First-principles data

Within r²SCAN+D3(BJ), Ba6InGaO10 [I-42m, no. 121] is found to have a volume of 17.5 Å³/atom.

Cs3Rb5Te4 [Pm] was studied in DFT-r2SCAN (remark: without LO-TO splitting), where its top optical phonon equals 95 cm-1.

Within BEEF-vdW, Cs2SN2 [R-3m, no. 166] is found to have a volume of 31.8 Å³/atom.

InGa3AsSb3 [P3m1, no. 156] was studied in r²SCAN+SOC, where its energy of formation equals -0.22 eV/atom.